Within HSE06, rhombohedral Ce<sub>2</sub>SeF<sub>4</sub> (No. 166) is found to have a calculated smallest valence-to-conduction band separation at the same k-point of 3.93 eV.

tetragonal LaRuGeF (No. 129) was studied in r²SCAN, where its spectral width of the indefinite-permittivity range equals 0.11 eV and its mean imaginary part of the interband dielectric function from 800 to 2500 nm equals 14.